DFT results

At the transition-state theory on HSE06-D3(BJ)//r²SCAN+rVV10 level, tetrakis(dimethylamido)hafnium adsorbed on a full inhibitor layer of hexamethyldisilazane (bound by SiMe3(NHSiMe3) + H* → SiC3H9* + SiC3H11N; 2.5 per nm²) on amorphous HfO2 film surface with an areal OH density of 6.7/nm² (1.19 nm² surface unit cell) (remark: not checked against measurements; one patch of a glass that a learned potential made; with estimated vibrations) shows an activation energy for molecular desorption from the Arrhenius equation at 250 °C of 0.81 eV, a log10 k_des (k_des in s⁻¹) for desorption of the intact molecule at 150 °C of 9.4, a log10 k_des (k_des in s⁻¹) for desorption of the intact molecule at 250 °C of 11.3 and a log10 k_des (k_des in s⁻¹) for desorption of the intact molecule at 350 °C of 12.5.
At the r²SCAN+rVV10 level, the reaction SiMe3(NHSiMe3) → hmds* + H* (by N-H scission, opening one of the surface's Si-O bonds; SiMe3(NHSiMe3) = hexamethyldisilazane) on amorphous SiO2 film surface with an areal OH density of 4.1/nm² (1.45 nm² surface unit cell) (remark: not checked against measurements; one patch of a glass that a learned potential made; the slab has a lower form) shows a final-state energy with products adsorbed, relative to reactants at infinite separation of -0.59 eV.
At the RPBE at r²SCAN's lattice level, the carbon–carbon complex (C_Al–C_Al) in α-aluminum oxide (R-3c, rhombohedral) (charge state -4, C1 symmetry) shows a C–C bond length at the defect of 1.306 Å.
At the hybrid DFT (HSE06) level, F on C's site in 4H-SiC (P63mc) (4H polytype, charge 0, spin 1/2, on the quasi-cubic site of C, about Cs symmetry, nucleus: Si with 4 C at 1.88 to 1.89 Å, 2.87 Å from the atom with the most spin, mean of 2 alike) (remark: the isotropic part lacks core polarization) shows an eigenvalue of A(²⁹Si) closest to zero of -18.6 MHz, a ²⁹Si A-tensor principal component of second-largest magnitude of -19.0 MHz and a ²⁹Si principal hyperfine coupling constant of largest magnitude of -21.1 MHz.
At the PBEsol ΔSCF on r²SCAN+rVV10 geometries level, a surface Ti atom (bonded to 5 N, and to N of the adsorbate; level with the adsorbate-free surface's top heavy atom; one of 3 alike) beside intact adsorbed ZrCp(NMe2)3 on bare TiN(100) (coverage 0.86 per nm²) (remark: its lab check passed, but had no case like this) shows a XPS chemical shift of Ti 2p3/2 from the substrate component of 0.15 eV.
According to LAK on r²SCAN geometries, an O atom (bonded to 1 In and 2 Ga; 3.19 Å from the defect) at an O vacancy (charge 0; the missing O was bonded to 2 In and 1 Ga; nearest metals Ga at 1.6 Å, In at 1.7 Å, In at 2.5 Å, In at 3.5 Å and In at 3.5 Å) in a-InGaZnO4 model prepared by cooling at 270 K/ps (remark: such values missed their lab check; a learned potential made the glass) has a ¹⁷O C_Q of 5.74 MHz.
According to r²SCAN on r²SCAN+rVV10 geometries, a surface O atom (bonded to 2 H and 2 La; donating an H bond to O, donating an H bond to S; 0.1 Å above the adsorbate-free surface's top heavy atom) beside reacted EtSH (split into C2H5S (on La) and H (on O)) on hydroxylated hexagonal La2O3(0001) (10.0 OH/nm²) (coverage 0.83 × 10¹⁴ cm⁻²) (remark: one of several forms of this termination; the surface is metastable, as it has a lower form; other products may be lower; a little less sure, as it converged slowly) has a final-state Bader charge of O, including the core-hole charge of -0.86 e.
At the transition-state theory on HSE06-D3(BJ)//r²SCAN+rVV10 level, H2 adsorbed on NH2/NH-terminated amorphous Si3N4 (4.3 and 4.3 groups/nm², respectively) following the adsorption step Mo(cht)(CO)3 → Mo(cht)(CO)2* + CO (1.16 nm² surface unit cell) (remark: not checked against measurements; one patch of a glass that a learned potential made; the slab has a lower form) shows a log10 k_des (k_des in s⁻¹) for desorption of the intact molecule at 350 °C of 13.1 and a log10 k_des (k_des in s⁻¹) for desorption of the intact molecule at 450 °C of 13.0.
At the rev-vdW-DF2//r²SCAN+rVV10 level, the etch reaction TiO2(s) + 4 CF3COOH(g) → Ti(CF3COO)4(g) + 2 H2O(g) of bulk crystalline TiO2 (P42/mnm) (remark: only r2SCAN+rVV10 has a lab check's verdict) shows an overall reaction energy per atom removed of 0.78 eV.
At the ωB97M-V//r²SCAN+rVV10 level, the reaction O-H* + SnI4 → O-SnI3* + HI (first ligand exchange) on hydroxylated β-Ga2O3(010) with 5.8 terminal and 5.8 bridging OH/nm² (surface cell area 1.37 nm²) (remark: not checked against measurements) shows an adsorption energy prior to reaction, negative for binding of -1.48 eV, a ΔE_rxn from the separated reactants to the separated products of -0.20 eV, a reaction energy for the lowest-energy site found, between separated reactants and separated products of -0.66 eV, a reaction energy to the adsorbed product state, referenced to the separated reactants, before desorption of -0.67 eV and a desorption energy of the gas-phase product of 0.47 eV.
According to CCSD(T)//ωB97X-D3(BJ), gaseous CrI (name: chromium monoiodide) (remark: not checked against measurements; includes a large, rough spin-orbit shift) has a vertical IP of 7.94 eV and an ionization energy (adiabatic) of 7.91 eV.
At the r²SCAN+rVV10 level, a top Al atom (originally bonded to 4 F and 2 O) carrying 3 H (the surface has 3 F fewer) on amorphous form of AlOF (on a reconstructed surface, cell area 1.39 nm²) (remark: a state may be metastable; one site of one small amorphous model) shows a Bader partial charge on the aluminum atom of 2.49 e, a net Bader charge of all ligands of -2.31 e, an Al atom outward displacement of -0.01 Å, a shortest Al–surface bond length of 1.84 Å and a remaining surface coordination of the Al atom, ligands excluded of 3.